First-principles data

compound, symmetry, method, bulk modulus [GPa]
ScNbFeAl3, "R-3m, rhombohedral", r2SCAN, 126
Y5Bi18IrO36, P-3, r2SCAN, 61
Sc2CuAs, "Cmcm, orthorhombic", r2SCAN, 82
Pt7Ag9Ga2, P3m1, r2SCAN, 141
B2 TaW, -, r2SCAN, 258
AuInO2, "Cmcm, orthorhombic", r2SCAN, 133
RhAgHgSn, "F-43m, cubic", r²SCAN+rVV10, 126
CaAlCrO4, "P-1, triclinic", r2SCAN, 162
SrAu2O4, "P42/mmc, tetragonal", r²SCAN+rVV10, 61
Sc6Mg6ReAu11Sn12, "Pm, monoclinic", r2SCAN, 89
AgIn5Hf2(BO3)8, "P-1, triclinic", r2SCAN, 160
BaCuSi, "P213, cubic", PBEsol, 57
CoMnTe2, "P-3m1, trigonal", r2SCAN, 72
AcRhSi3, I4mm, PBEsol, 121
LiAgScInO4, "P21/m, monoclinic", r2SCAN, 115
Sn3Te4, "R-3m, rhombohedral", r²SCAN+rVV10, 32